Calculated properties

With DFT (r2SCAN), we obtain for an In atom (bonded to 5 O at 2.07 to 2.33 Å) in amorphous InZnO_x (In/Zn = 5/1) (quenched structure 7, no defects) (remark: such values missed their lab check, which had only other elements; a learned potential made the glass) a ¹¹⁵In nuclear quadrupole coupling constant (C_Q) of 163 MHz and an asymmetry parameter η of the electric field gradient tensor of 0.36.